Computed values

When a gold substitutional on aluminum in wurtzite aluminum nitride (charge +2, spin 1, about C3v symmetry, nucleus: N with 3 Al at 1.89 to 1.92 Å and 1 Au at 2.09 Å, with the most spin, mean of 3 alike) is calculated with PBEsol on HSE06 geometries, the isotropic hyperfine parameter A$_{iso}$ of ¹⁴N is 4.08 MHz, the ¹⁴N anisotropic hyperfine constant b (A∥ = a + 2b) is 6.06 MHz, the C$_{Q}$(¹⁴N) is 4.14 MHz and the spin density integrated over the atom's Voronoi cell is 0.347 electrons.

When a copper substitutional on boron in boron nitride (space group F$\bar{4}$3m, no. 216) (charge +1, spin 3/2, about Td symmetry, nucleus: N with 4 B at 1.55 to 1.57 Å, 3.97 Å from the atom with the most spin, mean of 12 alike) is calculated with r2SCAN on HSE06 geometries (remark: in a test radical the isotropic part was over 25% off the all-electron value), the isotropic hyperfine parameter A$_{iso}$ of ¹⁴N is 1.90 MHz and the ¹⁴N anisotropic hyperfine constant b (A∥ = a + 2b) is 0.84 MHz.